Calculated properties

Q: What does r2SCAN+rVV10 give for Mn2CrTe4 (space group Imma)?
A: The Fermi-level DOS projected onto Mn 3d orbitals (per eV per Mn atom) is 0.13, the Fermi-level DOS projected onto Cr 3d orbitals (per eV per Cr atom) is 0.42, the Fermi-level DOS projected onto Te 5s orbitals (per eV per Te atom) is 0.015 and the Fermi-level DOS projected onto Te 5p orbitals (per eV per Te atom) is 0.36.